Task: estimate the PBEsol on r2SCAN geometries result for Be impurity in tantalum nitride (P6̄m2) (chemical-potential range limited by precipitation of the pure elements or by vacancies forming spontaneously, without other compounds as competing phases) (remark: the same calculation in r2SCAN missed its lab check; may not be converged with the cell's size; this route is in doubt).
Answer: Ta-rich equilibrium activation enthalpy of diffusion via V_N, with its most stable site as the zero of energy 5.85 eV and equilibrium activation energy Q for diffusion via N vacancies in the N-rich limit, measured from its lowest-energy site 13.42 eV